Simulation summary

PBE predicts that Pb2SbVO6 in Amm2 has an E_f of -1.60 eV per atom. PBEsol+SOC predicts that CsCl-type CsI has a computed VBM–CBM gap of 3.38 eV. When it is measured, the band gap is 6.1 eV (CsCl type).